Computed values

ordered LuTe0.5S0.5 [R3m] was studied in r2SCAN, where its cell volume per atom equals 23.0 Å^3/atom.
In6AlAsP2Sb4 [Cm] was studied in r2SCAN, where its formation energy equals -0.28 eV/atom.